Calculated properties

An ordered monolayer of the phosphonic acid C8H19O3P (R-PO(OH)2 → RPO3H* + ½ H2, R = octyl) on pristine Re(0001) (areal density 4.36 nm⁻², 2-molecule supercell) was studied in r²SCAN+rVV10 on rev-vdW-DF2 geometries (remark: not checked against measurements), where its monolayer formation energy per molecule from the uncoated substrate and the vapor (negative values favorable) equals -3.15 eV and its Φ_bare equals 5.17 eV.

Within rev-vdW-DF2, an ordered monolayer of the phosphonic acid C11H23O3P (R-PO(OH)2 → RPO3H* + ½ H2, R = undec-10-enyl) on pristine Pt(111) (areal density 4.28 nm⁻², 2-molecule supercell) (remark: not checked against measurements) is found to have a monolayer formation energy per molecule from the uncoated substrate and the vapor (negative values favorable) of -1.59 eV, a reaction energy per unit area relative to the uncoated surface and gas-phase molecules (negative = favorable) of -6.8 eV/nm² and a Φ_bare of 5.99 eV.

An ordered monolayer of the carboxylic acid C19H38O2 (R-COOH → RCOO* + H*, R = octadecyl, H* on a surface anion) on clean rutile GeO2(110) (areal density 3.74 nm⁻², 2-molecule supercell) was studied in optB88-vdW on rev-vdW-DF2 geometries (remark: not checked against measurements; sensitive to the slab's thickness), where its monolayer formation energy per molecule from the uncoated substrate and the vapor (negative values favorable) equals -4.12 eV.

An ordered monolayer of the thiol C12H23F3S (R-SH → RS* + ½ H2, R = 12,12,12-trifluorododecyl) on bare (110) surface of RuAl (areal density 3.19 nm⁻², 2-molecule supercell) was studied in optB88-vdW on rev-vdW-DF2 geometries (remark: not checked against measurements; r2SCAN+rVV10's magnetism here may be an artefact), where its monolayer formation energy per molecule from the uncoated substrate and the vapor (negative values favorable) equals -3.40 eV.

Within BEEF-vdW on rev-vdW-DF2 geometries, an ordered monolayer of the amine C12H27N (R-NH2 → RNH2*, R = dodecyl) on bare (110) surface of NiAl (areal density 3.46 nm⁻², 2-molecule supercell) (remark: not checked against measurements) is found to have a monolayer formation energy per molecule from the uncoated substrate and the vapor (negative values favorable) of -1.18 eV and a Φ_bare of 4.91 eV.

Within BEEF-vdW on rev-vdW-DF2 geometries, an ordered monolayer of the phosphonic acid C6H2F5O3P (R-PO(OH)2 → RPO3H* + H*, R = pentafluorophenyl, H* on a surface anion) on bare (10-10) surface of GaN (areal density 3.04 nm⁻², 1-molecule supercell) (remark: not checked against measurements; protons moved, so the layer isn't quite the equation's product) is found to have a monolayer formation energy per molecule from the uncoated substrate and the vapor (negative values favorable) of -5.27 eV.

Within r²SCAN+rVV10 on rev-vdW-DF2 geometries, an ordered monolayer of the thiol C6H5F9S (R-SH → RS* + H*, R = 1H,1H,2H,2H-perfluorohexyl, H* on a surface anion) on pristine (10-10) surface of wurtzite ZnO (areal density 2.39 nm⁻², 2-molecule supercell) (remark: not checked against measurements) is found to have a monolayer formation energy per molecule from the uncoated substrate and the vapor (negative values favorable) of -2.63 eV.

An ordered monolayer of the carboxylic acid C7HF5O2 (R-COOH → RCOO* + ½ H2, R = pentafluorophenyl) on pristine Ni(111) (areal density 3.21 nm⁻², 2-molecule supercell) was studied in rev-vdW-DF2 (remark: not checked against measurements), where its monolayer formation energy per molecule from the uncoated substrate and the vapor (negative values favorable) equals -1.28 eV, its reaction energy per unit area relative to the uncoated surface and gas-phase molecules (negative = favorable) equals -4.1 eV/nm² and its Φ_bare equals 5.36 eV.

Within BEEF-vdW on rev-vdW-DF2 geometries, an ordered monolayer of the carboxylic acid C13H10O2 (R-COOH → RCOO* + ½ H2, R = biphenyl-4-yl) on pristine Ta(110) (areal density 3.72 nm⁻², 2-molecule supercell) (remark: not checked against measurements; a carboxylate has bent over, and binds through its carbon too) is found to have a monolayer formation energy per molecule from the uncoated substrate and the vapor (negative values favorable) of -3.39 eV.

An ordered monolayer of the carboxylic acid C19H38O2 (R-COOH → RCOO* + ½ H2, R = octadecyl) on pristine Al(111) (areal density 4.84 nm⁻², 1-molecule supercell) was studied in rev-vdW-DF2 (remark: not checked against measurements; a thicker slab binds a little more weakly), where its monolayer formation energy per molecule from the uncoated substrate and the vapor (negative values favorable) equals -3.16 eV and its reaction energy per unit area relative to the uncoated surface and gas-phase molecules (negative = favorable) equals -15.3 eV/nm².

Within r²SCAN+rVV10 on rev-vdW-DF2 geometries, an ordered monolayer of the phosphonic acid C4H11O3P (R-PO(OH)2 → RPO3H* + H*, R = butyl, H* on a surface anion) on clean α-Al2O3(1-102) surface (areal density 4.11 nm⁻², 1-molecule supercell) (remark: not checked against measurements) is found to have a monolayer formation energy per molecule from the uncoated substrate and the vapor (negative values favorable) of -4.59 eV.

Within optB88-vdW on rev-vdW-DF2 geometries, an ordered monolayer of the amine C8H19N (R-NH2 → RNH2*, R = octyl) on pristine Pd(111) (areal density 4.36 nm⁻², 2-molecule supercell) (remark: not checked against measurements; r2SCAN+rVV10's magnetism here may be an artefact) is found to have a monolayer formation energy per molecule from the uncoated substrate and the vapor (negative values favorable) of -1.75 eV.

An ordered monolayer of the phosphonic acid C6H7O3P (R-PO(OH)2 → RPO3H* + H*, R = phenyl, H* on a surface anion) on bare (100) surface of MgO (areal density 3.79 nm⁻², 2-molecule supercell) was studied in r²SCAN+rVV10 on rev-vdW-DF2 geometries (remark: not checked against measurements; protons moved, so the layer isn't quite the equation's product; the molecules pull a cation off the surface, and may etch it), where its monolayer formation energy per molecule from the uncoated substrate and the vapor (negative values favorable) equals -3.12 eV.

An ordered monolayer of the thiol C18H38S (R-SH → RS* + H*, R = octadecyl, H* on a surface anion) on bare tetragonal SrTiO3(001), TiO2-ended (4.95 molecules per nm², 3 per cell) was studied in optB88-vdW on rev-vdW-DF2 geometries (remark: not checked against measurements; protons moved, so the layer isn't quite the equation's product), where its monolayer formation energy per molecule from the uncoated substrate and the vapor (negative values favorable) equals -3.24 eV.

Within rev-vdW-DF2, an ordered monolayer of the thiol C6H6S (R-SH → RS* + ½ H2, R = phenyl) on bare θ-TaN(0001), ending in Ta (3.84 molecules per nm², 2 per cell) (remark: not checked against measurements; the uncoated surface has a lower, rebuilt form; a ring has leant over, and binds through its carbons) is found to have a monolayer formation energy per molecule from the uncoated substrate and the vapor (negative values favorable) of -3.83 eV and a reaction energy per unit area relative to the uncoated surface and gas-phase molecules (negative = favorable) of -14.7 eV/nm².

An ordered monolayer of the carboxylic acid C12H22O2 (R-COOH → RCOO* + ½ H2, R = undec-10-enyl) on bare Ru(0001) (5.29 molecules per nm², 1 per cell) was studied in optB88-vdW on rev-vdW-DF2 geometries (remark: not checked against measurements), where its monolayer formation energy per molecule from the uncoated substrate and the vapor (negative values favorable) equals -2.51 eV.